Computed values

Crystal  Symmetry  Case  Functional  Remark  Result
the gas-phase dissociation TiMeF3⁺ → TiF3⁺ + CH3  -  -  ωB97M-V//ωB97X-D3(BJ)  not checked against measurements  ΔE_diss(0 K) 1.54 eV
non-crystalline InGaZnO4  -  O atom (bonded to 1 Ga and 3 Zn; 3.76 Å from the defect) at an O vacancy (charge 0; the missing O was bonded to 1 In, 1 Ga and 2 Zn; nearest metals Ga at 1.5 Å, Zn at 1.7 Å, In at 2.3 Å, Zn at 2.6 Å and Zn at 3.3 Å)  r2SCAN  such values missed their lab check; a learned potential made the glass  electric quadrupole coupling constant C_Q of the O-17 nucleus 2.26 MHz; electric field gradient asymmetry parameter 0.57
Sn-substituted Pca2₁ HfO2, 12.5% of cation sites  -  stress-free, one quasi-random Hf28Sn4O64 cell, single domain, axis 1 the long one and 3 along the polarization as counted from fluorite  r2SCAN+rVV10  not checked against measurements  elastic stiffness coefficient c44 (Voigt notation) 97 GPa; elastic stiffness coefficient c55 (Voigt notation) 87 GPa; elastic stiffness coefficient c66 (Voigt notation) 135 GPa
the reaction HCl* → Cl* + H* on N/Ti-terminated TiN(100)  -  -  harmonic transition-state theory on optB88-vdW//rev-vdW-DF2  the same calculation in rev-vdW-DF2 missed its lab check on barriers; no saddle, as the path falls straight to the products; a reactant or product has no intact minimum  300 °C reverse rate constant per site at unit coverages, log10(k/s⁻¹) 2.4
CO on clean Mo(110)  -  coverage 0.89 per nm², intact  r2SCAN+rVV10  -  energy cost of deforming the surface to its adsorbed geometry 0.18 eV; molecular deformation energy on adsorption 0.88 eV; interaction energy between the deformed adsorbate and the deformed surface -3.25 eV; non-local dispersion part of the adsorption energy -0.19 eV; change in zero-point vibrational energy on adsorption 0.05 eV; highest-frequency harmonic mode of the adsorbate 1379 cm^-1
Ir (iridium)  Fm-3m  P_Ir at the (111) CTB  r2SCAN  -  net atomic charge of P from Bader analysis, site nearest the fault plane 0.16 e; dNN(P), site closest to fault plane 2.381 Å; QTAIM charge of P at a site remote from the fault 0.17 e; distance between P and its closest neighboring atom, far from the fault 2.432 Å; relaxation volume far from the fault 0.0 Å3
one Mn atom on free-standing monolayer 1T-PtSe2 with two Se vacancies, one in each face and as close as they can be  -  at the transition state for passing through  r2SCAN+rVV10  -  ΔE_def(sheet) 2.34 eV
Hf0.5Zr0.5O2:Gd,F (Pbcn, Gd cation fraction 3.12%, F anion fraction 1.56%)  -  stress-free, one quasi-random Zr16Hf15GdO63F cell  HSE06 on r2SCAN+rVV10 geometries  not checked against measurements; 4f levels left out  E_HOMO − E_HOMO(polar Pca2_1 phase), anion-aligned -0.31 eV; conduction-band-minimum shift from the polar Pca21 phase's value, anion-aligned 0.20 eV
alpha-Al2O3  R-3c  C on O's site next to N on O's site, charge 0, spin 1/2, about C1 symmetry  DD-PBE0 on HSE06 geometries  -  spin population summed over all Al atoms 0.14 electrons; spin population summed over all C atoms 0.64 electrons; spin population summed over all N atoms 0.07 electrons; spin population summed over all O atoms 0.15 electrons
pair of neutral He and Ru atoms in vacuum  -  lowest electronic state found, relative to the separate atoms  scalar-relativistic Hartree-Fock  not checked against measurements  energy relative to the separated atoms at R = 1.3 Å 5.209 eV; energy relative to the separated atoms at R = 1.4 Å 3.607 eV; energy relative to the separated atoms at R = 1.5 Å 2.519 eV; energy relative to the separated atoms at R = 1.6 Å 1.833 eV; energy relative to the separated atoms at R = 1.8 Å 1.036 eV; energy relative to the separated atoms at R = 2 Å 0.631 eV
one Mg atom filling a single Co vacancy 2.1 Å beneath the Al/Co-terminated (110) facet of CoAl  -  -  rev-vdW-DF2  this method missed its lab check on pure metals  Mg_Co defect formation energy (μ_Mg from solid Mg, μ_Co from ferromagnetic bulk Co) 1.54 eV; solute segregation energy (zero at the corresponding site 4.1 Å deep, negative where this site is more stable) -0.87 eV
*Ru(CO)4 + *O → *Ru(CO)3 + *CO2 on Ru(0001)  -  -  optB88-vdW//rev-vdW-DF2  this method puts whole depositions too far uphill  ΔE_rxn (species adsorbed separately) 0.87 eV